Computed values

hybrid DFT (HSE06) gives Al₃Pt₂ in I4/mmm a volume of 14.7 Å³ per atom.
hybrid DFT (HSE06) predicts that Cr6O in P-31m has a volume of 10.5 Å³ per atom.
r2SCAN+SOC predicts that TiYSi in P4/nmm has a volume of 20.6 Å³ per atom.
DFT (LDA) gives SnCuS₃ in R3̄ (remark: doubtful: it relaxed to a cell whose proportions differ from the given one's by over 8%) a volume of 19.1 Å³ per atom.